conversion of HBr and S(GeH3)(GeH2OH) to GeH2Br(OH) and SH(GeH3) in an aqueous medium, undissociated molecules at 1 mol/L in pure water, no explicit solvent by ωB97M-V/SMD//B3LYP-D4 (remark: checked against only a few measurements) -> Gibbs energy of reaction at 25 °C -38.9 kJ/mol, electronic energy of reaction -33.6 kJ/mol
aqueous reaction H2O + H14Si9 (SMILES [SiH2]1[SiH]2[SiH2][SiH]3[SiH2][SiH]1[SiH2][SiH]3[SiH2]2) → H16OSi9 (SMILES O[SiH]1[SiH2][SiH]2[SiH2][SiH2][SiH2][SiH]([SiH2]1)[SiH2]2), undissociated molecules at 1 mol/L in pure water, no explicit solvent by ωB97M-V/C-PCM//B3LYP-D4 (remark: checked against only a few measurements) -> Gibbs energy of reaction at 25 °C -43.9 kJ/mol
reaction HCl + Sn(OH)3(OGa(OH)2(H2O)) → GaCl(OH)2(H2O) + Sn(OH)4 in aqueous solution, undissociated molecules at 1 mol/L in pure water, no explicit solvent by DLPNO-CCSD(T)/CBS//B3LYP-D4 plus ωB97M-V/SMD solvation (remark: checked against only a few measurements) -> Gibbs energy of reaction at 25 °C -63.8 kJ/mol
conversion of H2O and GaCl2(PH2)(H2O) to PH3 and GaCl2(OH)(H2O) in an aqueous medium, undissociated molecules at 1 mol/L in pure water, no explicit solvent by ωB97M-V/SMD//B3LYP-D4 (remark: checked against only a few measurements) -> Gibbs energy of reaction at 25 °C -11.9 kJ/mol, electronic energy of reaction 4.7 kJ/mol
conversion of HCl and Ge(OH)(GeH3)3 to H2O and GeCl(GeH3)3 in an aqueous medium, undissociated molecules at 1 mol/L in pure water, no explicit solvent by r²SCAN-D4/SMD//B3LYP-D4 (remark: checked against only a few measurements) -> Gibbs energy of reaction at 25 °C -58.6 kJ/mol
conversion of H2O and SiH2Br(SiH3) to HBr and SiH2(OH)(SiH3) in an aqueous medium, undissociated molecules at 1 mol/L in pure water, no explicit solvent by DLPNO-CCSD(T)/CBS//B3LYP-D4 plus ωB97M-V/SMD solvation (remark: checked against only a few measurements) -> Gibbs energy of reaction at 25 °C 14.3 kJ/mol
HF(aq) + Y(OH)2(OSi(OH)3)(H2O)(aq) → Si(OH)4(aq) + YF(OH)2(H2O)(aq), undissociated molecules at 1 mol/L in pure water, no explicit solvent by ωB97M-V/SMD//B3LYP-D4 (remark: checked against only a few measurements; the continuum hydrates HF too weakly) -> Gibbs energy of reaction at 25 °C -46.4 kJ/mol, electronic energy of reaction -28.9 kJ/mol
the aqueous reaction H3PO4 + H9N3O2Si3 (SMILES O[Si]1(O)N[SiH2]N[SiH2]N1) → Si(OH)2(OP(O)(OH)2)(NHSiH2NHSiH2NH2), undissociated molecules at 1 mol/L in pure water, no explicit solvent by ωB97M-V/SMD//B3LYP-D4 (remark: checked against only a few measurements) -> Gibbs energy of reaction at 25 °C -59.0 kJ/mol, electronic energy of reaction -124.4 kJ/mol
the aqueous reaction NH3 + Si(OH)(OSiH3)3 → Si(NH2)(OSiH3)3 + H2O, undissociated molecules at 1 mol/L in pure water, no explicit solvent by DLPNO-CCSD(T)/CBS//B3LYP-D4 plus ωB97M-V/SMD solvation (remark: checked against only a few measurements) -> Gibbs energy of reaction at 25 °C 45.5 kJ/mol
the aqueous reaction H2O + H4O4Si2 (SMILES O[Si]1(O)O[SiH2]O1) → Si(OH)3(OSiH2OH), undissociated molecules at 1 mol/L in pure water, no explicit solvent by ωB97M-V/SMD//B3LYP-D4 (remark: checked against only a few measurements) -> Gibbs energy of reaction at 25 °C -83.4 kJ/mol, electronic energy of reaction -110.1 kJ/mol
the aqueous reaction HF + Ti(NH2)3(NHTi(NH2)3) → TiF(NH2)3 + Ti(NH2)4, undissociated molecules at 1 mol/L in pure water, no explicit solvent by PBE0-D3(BJ)/SMD//B3LYP-D4 (remark: checked against only a few measurements; the continuum hydrates HF too weakly) -> Gibbs energy of reaction at 25 °C -91.4 kJ/mol
conversion of H2O2 and SiF(OH)2(OSiH3) to SiF(OH)2(OOH) and SiH3(OH) in an aqueous medium, undissociated molecules at 1 mol/L in pure water, no explicit solvent by ωB97M-V/SMD//B3LYP-D4 (remark: checked against only a few measurements) -> Gibbs energy of reaction at 25 °C 33.7 kJ/mol, electronic energy of reaction 35.1 kJ/mol